At the r2SCAN meta-GGA level, elpasolite Cs₂NaBiF₆ shows a hole effective mass (harmonic mean over directions) of 5.703 m_0.
At the r2SCAN meta-GGA level, PbSi₉ (space group I4̄, #82) (strained +3.6% in shear between [110] and [001]) shows a hole effective mass (harmonic mean over directions) of 0.219 m_0, a strain energy of 6.370 meV atom⁻¹ and a τ_shear of 2.626 GPa.
According to GLLB-SC, ordered W₀.₅Mo₀.₅SeTe (space group P6̄m2, #187) has a hole effective mass (harmonic mean over directions) of 0.618 m_0.
At the GLLB-SC level, Ba₂TiSnO₆ (space group Amm2, #38) (+2.4% strain along [100], no Poisson relaxation) (remark: doubtful) shows a hole effective mass (harmonic mean over directions) of 1.374 m_0.
At the mBJ level, SnGe₄Si₇ (space group Cm, #8) (uniaxial [010] strain of +2.25%) shows a hole effective mass (harmonic mean over directions) of 0.210 m_0.
According to mBJ, BaHfSi3O9 (space group P-6c2) (-0.8% biaxial strain in the (0001) plane) has a hole effective mass (harmonic mean over directions) of 3.711 m_0.
At the DFT-LDA level, Sr₂H₃I (space group P3̄m1, #164) (+2% strain along [11̄00], no Poisson relaxation) shows a hole effective mass (harmonic mean over directions) of 0.270 m_0, a strain energy of 1.471 meV atom⁻¹ and a uniaxial stress σ (positive in tension) of 1.528 GPa.
At the DFT (PBE) level, ordered MgSn₀.₅Ge₀.₅O₃ (space group R3, #146) shows a hole effective mass (harmonic mean over directions) of 2.097 m_0, a Voigt–Reuss–Hill shear modulus of 94.86 GPa, a polycrystalline Young's modulus (Hill) of 239.2 GPa, a c11 of 303.5 GPa and a c12 of 113.4 GPa.
At the PW91 level, NaCrO2 (space group C2/m) (remark: doubtful) shows a hole effective mass (harmonic mean over directions) of 3.556 m_0.
At the GFN1-xTB (tight binding) level, ordered W₀.₇₅Mo₀.₂₅S₂ (space group P6̄m2, #187) shows a hole effective mass (harmonic mean over directions) of 0.703 m_0.
At the rev-vdW-DF2 level, PbCdO₂ (space group P4mm, #99) (remark: doubtful) shows a hole effective mass (harmonic mean over directions) of 0.686 m_0.
At the r2SCAN+D3(BJ) level, H₂O (space group P4₂nm, #102) (uniaxial [001] strain of +3.6%) shows a hole effective mass (harmonic mean over directions) of 2.308 m_0, a strain energy of 0.233 meV atom⁻¹ and a uniaxial stress σ (positive in tension) of 0.812 GPa.
According to r2SCAN meta-GGA, Ga₂AlBN₄ (space group Pm, #6) has a hole effective mass (harmonic mean over directions) of 0.617 m_0.
According to PW91, Ta₂O₅ (space group Cmmm, #65) has a hole effective mass (harmonic mean over directions) of 2.268 m_0.
At the r2SCAN meta-GGA level, CsBi (space group P2₁/c, #14) (strained +4.5% in shear between [001] and [010]) (remark: doubtful: the cell may not be fully relaxed) shows a hole effective mass (harmonic mean over directions) of 0.615 m_0.
At the rev-vdW-DF2 level, Pb₂ZnTe₃ (space group I4̄m2, #119) (remark: doubtful: the gap is so narrow that the bands may be inverted) shows a hole effective mass (harmonic mean over directions) of 0.401 m_0.